{"formula": "W2ReS5Se", "sg": "Cm", "case": "sheet, 1 layer", "xc": "LDA", "density of states within about 0.2 eV of the Fermi level [states/eV per atom]": 0.476}
{"formula": "(11-20) CaLaPTe surface", "sg": "#160", "case": "thickness t = 6.5 Å", "xc": "r2SCAN", "surface energy [J/m2]": 1.00}
{"formula": "Cs2MoF6", "sg": "#164", "case": "substitutional K impurity at the Cs site (KCs), 1 in every 6 substituted", "xc": "HSE06", "remark": "doubtful: the cells may differ in a second way, such as a distortion that only some of them made, so their differences needn't come from the stated change", "calculated widest gap near the Fermi level [eV]": 3.937, "calculated gap between filled and empty levels [eV]": 2.367}
{"formula": "(101) Mn3Ni2 surface", "sg": "#123", "case": "thickness t = 10.8 Å", "xc": "AM05", "work function [eV]": 3.73}
{"formula": "MnCo2Al", "case": "(110) film, about 10 Å thick, with Sn for the outermost Al", "xc": "HSE06", "magnetic moment [μB/atom]": 1.51}
{"formula": "HfZr3VN5", "sg": "#107", "xc": "MACE-MPA-0 (machine-learned potential)", "remark": "not the ground state; without LO-TO splitting", "highest zone-center phonon [cm-1]": 584}
{"formula": "Lu2SnGeO7", "sg": "Imma", "xc": "r2SCAN", "density [g/cm³]": 8.468, "mean distance to the nearest neighbour [Å]": 2.003, "lattice constant a [Å]": 7.118, "lattice constant b [Å]": 7.134, "lattice constant c [Å]": 10.09, "mean distance from Sn to its 6 nearest neighbours [Å]": 2.044}
{"formula": "TiSi7C8", "sg": "#8", "case": "neutral antisite C on the Si sublattice (CSi) (site 5 of 7), 64 atoms per supercell", "xc": "GFN1-xTB (tight binding)", "calculated widest gap near the Fermi level [eV]": 0.836, "calculated gap between filled and empty levels [eV]": 0.836}
{"formula": "NbWMo2Si8", "sg": "I4/mmm", "xc": "WC", "density of states within about 0.4 eV of the Fermi level [states/eV per atom]": 0.236}
{"formula": "CuInSiSe4", "sg": "#82", "case": "substitutional B impurity at the Si site (BSi), 1 in every 5 substituted", "xc": "SevenNet-0 (machine-learned potential)", "substitution energy [eV]": 1.12}
{"formula": "(110) Ba3LaAg4 surface", "sg": "#123", "case": "thickness t = 11.1 Å", "xc": "HSE06", "remark": "doubtful", "density of states within about 0.2 eV of the Fermi level [states/eV per atom]": 0.844}
{"formula": "SrMg2Ag2Sn2", "sg": "#166", "xc": "HISS", "density of states within about 0.4 eV of the Fermi level [states/eV per atom]": 0.199}
{"formula": "Ta2WCN2", "sg": "P3m1", "case": "neutral N vacancy (next to 3 Ta and 3 W), 24-atom cell", "xc": "r2SCAN", "density of states within about 0.4 eV of the Fermi level [states/eV per atom]": 0.281}
{"formula": "Hf5VC2N4", "sg": "#156", "case": "neutral antisite N on the C sublattice (N_C) (next to 3 Hf and 3 V), vs. pure elements, 48 atoms/cell", "xc": "r2SCAN+D3(BJ)-ATM", "remark": "doubtful: it includes the strain energy of another functional's geometry", "formation energy [eV]": -2.04}
{"formula": "K2LiBO3", "sg": "C2", "case": "neutral K vacancy (14-fold site), 28-atom cell", "xc": "HSE06", "calculated widest gap near the Fermi level [eV]": 4.978, "calculated gap between filled and empty levels [eV]": 0.148, "net spin moment of the cell [μB]": 1, "largest spin moment on one atom [μB]": 0.172}
{"formula": "Cu2ZnHg3B2Se8", "sg": "#5", "xc": "MACE-MPA-0 (machine-learned potential)", "volume [Å³/atom]": 22.6}
{"formula": "HfCo2NiSi5", "sg": "P3m1", "case": "neutral N interstitial, 36-atom cell", "xc": "optB86b-vdW", "density of states within about 0.4 eV of the Fermi level [states/eV per atom]": 0.393}
{"formula": "Cs3KTa3BiO12", "sg": "#166", "xc": "MACE-MPA-0 (machine-learned potential)", "elastic Debye temperature [K]": 441.9}
{"formula": "dinickel germanide (Ni2Ge)", "sg": "#194", "case": "substitutional Mn impurity at the Ni site (MnNi) (11-fold site), 1 in every 24 substituted", "xc": "PET-OMat-S (machine-learned potential)", "substitution energy [eV]": 0.70}
{"formula": "As3Se4", "sg": "R-3m", "case": "sheet, 2 layers", "xc": "HSE06+D3(BJ)", "calculated band gap [eV]": 0.00}
{"formula": "(111) Ca2RuH6 surface", "sg": "#225", "case": "thickness t = 16.4 Å", "xc": "GW (G₀W₀@r2SCAN)", "calculated smallest direct gap [eV]": 4.157}
{"formula": "Ga2Se5", "sg": "I4/m", "case": "Sn substituting for Ga, 1 in 8", "xc": "DD-RSH-CAM", "calculated widest gap near the Fermi level [eV]": 1.093, "calculated gap between filled and empty levels [eV]": 0.484, "net spin moment of the cell [μB]": 1, "largest spin moment on one atom [μB]": 0.179}
{"formula": "MgCd2Zn2S5", "sg": "#8", "xc": "r2SCAN+D4", "volume [Å³/atom]": 22.1}
{"formula": "YRuZn2", "sg": "I4/mmm", "case": "neutral Ru vacancy, 32-atom cell", "xc": "HSE06", "density of states within about 0.4 eV of the Fermi level [states/eV per atom]": 0.326}